{"formula": "monoclinic PtS2Cl2", "sg": "C2/m, monoclinic", "xc": "SevenNet-l3i5+D3(BJ) (machine-learned potential)", "remark": "doubtful: it relaxed to a cell whose proportions differ from the given one's by over 8%", "lowest optical phonon at the zone centre (negative if imaginary) [cm⁻¹]": 82.18}
{"formula": "MnCoGe", "sg": "P-62m", "xc": "PBEsol", "lowest optical phonon at the zone centre (negative if imaginary) [cm⁻¹]": 83.96}
{"formula": "monoclinic Hf2CoSn", "sg": "P21/m, monoclinic", "xc": "SevenNet-0 (machine-learned potential)", "remark": "doubtful: it relaxed to a cell whose proportions differ from the given one's by over 8%", "lowest optical phonon at the zone centre (negative if imaginary) [cm⁻¹]": 37.51}
{"formula": "AgGa2Al3", "sg": "C2/m", "xc": "PET-OMAD-S (machine-learned potential)", "lowest optical phonon at the zone centre (negative if imaginary) [cm⁻¹]": 58.30}
{"formula": "Pd3CuGa2", "sg": "P4/mmm", "xc": "PBEsol", "lowest optical phonon at the zone centre (negative if imaginary) [cm⁻¹]": 67.15}
{"formula": "orthorhombic Zr3Ir2NiZnAl2", "sg": "Amm2, orthorhombic", "xc": "MACE-MPA-0 (machine-learned potential)", "lowest optical phonon at the zone centre (negative if imaginary) [cm⁻¹]": 91.53}
{"formula": "tetragonal CoNi2", "sg": "I41/amd, tetragonal", "xc": "PET-OMat-S (machine-learned potential)", "lowest optical phonon at the zone centre (negative if imaginary) [cm⁻¹]": 110.8}
{"formula": "Pt4Si", "sg": "P4/nmm", "xc": "SevenNet-0 (machine-learned potential)", "lowest optical phonon at the zone centre (negative if imaginary) [cm⁻¹]": 48.54}
{"formula": "rhombohedral NiGeO3", "sg": "R-3, rhombohedral", "xc": "PET-OMat-S (machine-learned potential)", "lowest optical phonon at the zone centre (negative if imaginary) [cm⁻¹]": 165.2}
{"formula": "rhombohedral Au2In2SnBi", "sg": "R3m, rhombohedral", "xc": "PBEsol", "lowest optical phonon at the zone centre (negative if imaginary) [cm⁻¹]": 31.79}
{"formula": "monoclinic Fe2Pd3Ni", "sg": "C2/m, monoclinic", "xc": "r2SCAN", "lowest optical phonon at the zone centre (negative if imaginary) [cm⁻¹]": 98.43}
{"formula": "SrRhGa", "sg": "P4/nmm", "xc": "PBEsol", "lowest optical phonon at the zone centre (negative if imaginary) [cm⁻¹]": 93.17}